## CoSiF₆ (cobalt silicofluoride) [C2/m], double counting: following, kelvin: 600
PBEsol+DMFT at 600 K, paramagnetic results
calculated energy gap of the paramagnetic state from dynamical mean-field theory: 6.1 eV
largest persistent on-site moment along one axis in the paramagnetic DMFT solution: 2.9 Bohr magnetons
largest DMFT instantaneous on-site magnetic moment (z component): 2.96 Bohr magnetons

## NaZnP [P6̄2m]
LAK results
ρ: 3.72 g cm⁻³
decomposition energy (negative if stable): 138 meV/atom